Calculated properties

interstitial N at the metastable form of the coincidence interface of tetragonal MoSi2(110) with O-terminated α-quartz SiO2(0001), solute at its lowest-energy site, one per 1.59 nm², with SiO2 strained 4.4% and 4% to fit a 9:7 surface-cell match at 19° rotation | r²SCAN (remark: an idealized interface, with no sites tried inside the SiO2; the partner has distorted; the clean interface may be only metastable; the host has moments that may be an artifact) | nearest Mo neighbor distance of the N solute: 2.09 Å | atomic volume of the N solute (Voronoi): 13.3 Å3